{"compound": "Ag2MnGeO5", "space_group": "P4/nmm", "method": "r²SCAN", "calculated Eg sampled on the k-grid (possibly larger than the full-zone gap, set to 0 when less than 0.1 eV) [eV]": 0.00}
{"compound": "MnCo3Ge2O8", "space_group": "Imma", "method": "PBE+U", "calculated Eg sampled on the k-grid (possibly larger than the full-zone gap, set to 0 when less than 0.1 eV) [eV]": 1.00}
{"compound": "Cs₂NiGe₂O₆", "space_group": "C222₁, #20", "method": "r²SCAN", "calculated Eg sampled on the k-grid (possibly larger than the full-zone gap, set to 0 when less than 0.1 eV) [eV]": 0.90}
{"compound": "SrFeVF₇", "space_group": "C2, #5", "method": "PBE+U", "calculated Eg sampled on the k-grid (possibly larger than the full-zone gap, set to 0 when less than 0.1 eV) [eV]": 2.19}